First-principles data

Q: What does DFT-r2SCAN give for TaN [P-6m2]?
A: The ρ_calc is 14.29 g/cm3, the cohesive energy (E_coh) is 7.64 eV atom⁻¹ and the total density of states (TDOS) at EF is 0.174 per eV per atom.
When TaN (hexagonal, P-62m) is measured, the cohesive energy is 7.8 eV per atom (atomization enthalpy at 298 K, thermochemical cycle). When TaN (ε, hexagonal, P-62m) is measured, the density is 13800 kg/m³, or 13.8 g/cm³.

Task: estimate the DFT-r2SCAN result for Na2La2Mn2AlO10 [I4/mmm].
Answer: ρ_calc 5.39 g/cm3, cohesive energy (E_coh) 5.51 eV atom⁻¹ and total density of states (TDOS) at EF 0.315 per eV per atom

Q: What does DFT-r2SCAN give for B1 Ca2 O3 Sb1 Sr1 [P6₃/mmc]?
A: The ρ_calc is 3.75 g/cm3 and the cohesive energy (E_coh) is 5.48 eV atom⁻¹.

Task: estimate the DFT-r2SCAN result for Sc2Co3Al [P63/mmc].
Answer: ρ_calc 5.56 g/cm3, formation energy with respect to competing phases -6 meV/atom, cohesive energy (E_coh) 4.67 eV atom⁻¹ and total density of states (TDOS) at EF 0.71 per eV per atom